| Formula | Symmetry | Case | Method | Remark | Result |
|---|---|---|---|---|---|
| α-calcium pentafluoroaluminate | - | O_{i}× center, 28-atom cell, from the pure elements | optB88-vdW | doubtful: it includes the strain energy of another functional's geometry | defect formation enthalpy ΔH_f 2.3 eV |
| RbOs2O6 | I41/amd | - | SCAN | doubtful: the average over energy may be far from the value at the Fermi level itself, and can even change the other way | DOS within ~0.4 eV of E_F 0.588 states/eV per atom |
| ordered Hf0.5Zr0.5C | R-3m | (11-20) slab, 6.6 Å film | GGA-PBEsol | - | surface energy 3.6 J/m2 |
| Ba2ZnO3 | C2/c | (001) slab, 6.2 Å film | DFT-LDA | - | electron affinity (EA) 1.4 eV |